DFT results

F-43m GaAs containing 6.9×10²⁰ cm⁻³ of Si_Ga defects (3.12% of Ga sites), host at its undoped r2SCAN lattice constants, with an ordered array of neutral impurities | r²SCAN (remark: not checked against measurements) | change from spin-orbit coupling in the Fermi level's depth in the band (undoped host with as many electrons in rigid bands): -0.001 eV
ZnO (hexagonal, P63mc) with 6.25% Ti occupancy on the Zn site (2.6×10²¹ cm⁻³), host at its undoped r2SCAN lattice constants, with an ordered array of neutral impurities | r²SCAN (remark: not checked against measurements) | change from spin-orbit coupling in the Fermi level's depth in the band (undoped host with as many electrons in rigid bands): 0.000 eV
2H-WSe2 (space group P63/mmc) doped with 2.0×10²¹ cm⁻³ phosphorus occupying 6.25% of the selenium sites, bulk layered material, neutral dopants in a periodic supercell, r2SCAN+rVV10 lattice constants of the pristine host | r²SCAN on r²SCAN+rVV10 geometries (remark: not checked against measurements) | change from spin-orbit coupling in the Fermi level's depth in the band (undoped host with as many holes in rigid bands): -0.028 eV
SnO2 (P42/mnm) with Nb on 6.25% of the Sn sites (1.7×10²¹ cm⁻³), periodic array of neutral dopants, at the undoped r2SCAN lattice | r²SCAN (remark: not checked against measurements; dopant states pin the Fermi level, so the carrier count is an estimate) | change from spin-orbit coupling in the Fermi level's depth in the band (undoped host with as many electrons in rigid bands): -0.001 eV
2H-MoSe2 (P63/mmc) with As on 1.56% of the Se sites (5.0×10²⁰ cm⁻³), bulk layered crystal, periodic array of neutral dopants, at the undoped r2SCAN+rVV10 lattice | r²SCAN on r²SCAN+rVV10 geometries (remark: not checked against measurements) | change from spin-orbit coupling in the Fermi level's depth in the band (undoped host with as many holes in rigid bands): 0.002 eV
2H-MoSe2 (space group P63/mmc) with Re replacing 2% of the Mo atoms (3.2×10²⁰ cm⁻³), bulk layered material, neutral dopants in a periodic supercell, r2SCAN+rVV10 lattice constants of the pristine host | r²SCAN on r²SCAN+rVV10 geometries (remark: not checked against measurements) | change from spin-orbit coupling in the Fermi level's depth in the band (undoped host with as many electrons in rigid bands): 0.000 eV
3C-SiC (F-43m) with P on 1.56% of the Si sites (7.6×10²⁰ cm⁻³), periodic array of neutral dopants, at the undoped r2SCAN lattice | r²SCAN (remark: not checked against measurements) | change from spin-orbit coupling in the Fermi level's depth in the band (undoped host with as many electrons in rigid bands): 0.000 eV
F-43m InP containing 6.1×10²⁰ cm⁻³ of Cd_In defects (3.12% of In sites), periodic impurities in the neutral charge state, lattice vectors from r2SCAN+rVV10 before doping | r²SCAN (remark: not checked against measurements) | change from spin-orbit coupling in the Fermi level's depth in the band (undoped host with as many holes in rigid bands): 0.028 eV